reaction of gaseous MoCl4 with 10/3 equivalents of gaseous SiH3N(CH3)2 to give solid MoSi2, 4/3 SiCl3N(CH3)2(g), 2 CH3NCH2(g) and 6 H2(g) / r2SCAN+rVV10//rev-vdW-DF2 (remark: this method missed its lab check, putting depositions too far uphill) / E_elec(products) − E_elec(reactants): -1.55 eV / thermodynamic driving force as ΔG of reaction at 200 °C, each gas at 1 bar: -4.50 eV / thermodynamic driving force as ΔG of reaction at 300 °C, each gas at 1 bar: -5.01 eV / thermodynamic driving force as ΔG of reaction at 400 °C, each gas at 1 bar: -5.54 eV
Co at the coincidence interface of Ir(111) with TiN(001), one solute atom per 1.02 nm², matched at 16:11 surface cells, rotated by 4.3°, TiN strained by 3.6% and 0.3% / PBEsol (remark: the same calculation in r2SCAN missed its lab check; an idealized interface, with no sites tried inside the TiN) / change in ideal work of separation per segregant atom, Rice-Wang thermodynamic model, segregant on the TiN fracture surface (negative if embrittling): 2.97 eV
bare (0001) face of beta-Si3N4, N atom (bonded to 2 C and Ta, and to Si of the surface; one of 2 alike) of intact adsorbed Ta(NtBu)(NEt2)3, coverage 0.67 per nm² / r2SCAN ΔSCF on r2SCAN+rVV10 geometries (remark: its lab check passed, but had no case like this; the surface is metastable, as it has a lower form) / N 1s BE (vs. E_vac of the adsorbate-free surface, one-point calibration to experiment): 404.82 eV / N 1s core-level shift with respect to the substrate line: 2.19 eV / initial-state term of ΔEB(N 1s) relative to the substrate line: 2.29 eV / N 1s core-level shift from the substrate line (final-state part only): -0.10 eV
theta-alumina, N(O)-Ga(Al) pair, charge 0, spin 1/2, on the Al site with 4 O at a mean 1.77 Å and the O site with 3 Al at a mean 1.79 Å, about C1 symmetry, nucleus: N with 2 Al at 1.82 to 1.90 Å and 1 Ga at 1.85 Å, part of the defect and with the most spin / r2SCAN on HSE06 geometries / e²Qq/h (¹⁴N): 5.00 MHz / local spin population from Voronoi analysis: 0.845 electrons
a regular O atom (as a self-trapping site) near the interface of amorphous HfO2 on amorphous SiO2, 0.6 Å into the amorphous HfO2 from interface 2, at a site bonded to 1 Hf + 1 Si / r2SCAN (remark: one site in one model; shallow levels aren't counted) / charge state stable throughout the band gap of amorphous HfO2: 0.00 e
amorphous InGaZnO4 of low density (4.75 g/cm³), O atom (neighbours Ga at 1.86 Å (which has 4 O), Zn at 2.04 Å (4 O), Zn at 2.12 Å (4 O), In at 2.34 Å (6 O)), defect-free, quenched sample 8, 1 eV broadening, energy scale calibrated to ZnO's measured peak / r2SCAN with half a core hole (remark: not checked against measurements; a learned potential made the glass) / O K-edge absorption cross section at the 1st of 3 peaks: 0.77 Mb / O K-edge XAS peak cross-section (peak 2 of 3): 1.29 Mb / O K-edge XAS peak height (absolute cross section, 3rd of 3 peaks): 0.59 Mb
HfZrO4 in Pc, La on Hf's site next to Sc on Hf's site, polar orthorhombic phase, Hf and Zr in alternate (001) planes, charge -1, spin 1/2, about C1 symmetry, nucleus: La with 8 O at 2.30 to 2.94 Å, part of the defect, 2.31 Å from the atom with the most spin / r2SCAN on HSE06 geometries (remark: this charge is never the stable one) / local spin population from Voronoi analysis: 0.033 electrons
rutile titanium dioxide in #136, point defect Au(Ti), net spin 1 μB at charge 0 and 0 μB at charge -1, in a metastable form at charge 0 and -1 / DD-r2SCAN (remark: one charge is never the lowest (negative U); depends on the cell's size; a lower state was found; such values missed their lab check) / vertical emission energy for recombination of a conduction band electron with the defect in charge state 0: 0.89 eV / E_opt (vertical), electron photoionization to the conduction band from charge -1: 2.97 eV
In-site vacancy near the interface of Al2O3 atop In-terminated InP(001), 0.2 Å into the InP from interface 1, the upper cation-terminated (001) face of InP against Al2O3, at a site bonded to 3 O + 2 P, Fermi level at the VBM of InP, against tetragonal In / HISS (remark: one site in one model; the defect moves or rebonds away from this site; includes a wider rearrangement of the stack; a hybrid's energy for a metal is a doubtful reference; not checked against measurements) / E_f (q = +2): 1.47 eV / E_f (q = +1): 1.66 eV
In-Zn-O in the amorphous phase (In:Zn at. ratio 5:1), O atom (bonded to 1 In and 2 Zn; 2.69 Å from the defect) at interstitial H (charge -1; as H on metal; nearest metals Zn at 1.7 Å, In at 2.2 Å, In at 2.4 Å, Zn at 3.1 Å and In at 3.1 Å) / r2SCAN (remark: not checked against measurements; a learned potential made the glass; usually not the lowest form at this charge; includes a lasting rearrangement of the glass; without the cell's charged background, about 0.2 eV higher per unit of positive charge; with the core hole its sign may differ) / ΔEB(O 1s, initial state) with respect to the pristine-film O average: -0.51 eV / defect-induced initial-state shift in the O 1s binding energy of the same atom: -0.09 eV
gas-phase reaction Cu(acac) + CH4 → CuH(acac)(CH3), acac: acetylacetonate / PBE0-D3(BJ)//ωB97X-D3(BJ) (remark: the same calculation in ωB97M-V missed its lab check on transition metals' reaction enthalpies; a species has a lower, rearranged form; a species is a high-lying triplet, not what would really form) / enthalpy of reaction at 298 K: 243.2 kJ/mol
H-terminated Ge(110) except at the reaction site, reaction GeH3* + H* → GeH2* + H2(g) (elimination from an adsorbed fragment; the group's H leaves with the other site's H) at two bonded surface atoms (Ge-GeH3 and Ge-H), 1.36 nm² cell / r2SCAN+rVV10 / transition-state interatomic distance of the H–H bond made in the reaction: 0.81 angstrom / transition-state interatomic distance of the Ge–H bond broken in the reaction, smaller of two values: 2.15 angstrom / transition-state interatomic distance of the Ge–H bond broken in the reaction, larger of two values: 2.26 angstrom / minimum possible magnitude of the imaginary frequency at the saddle point: 177 1/cm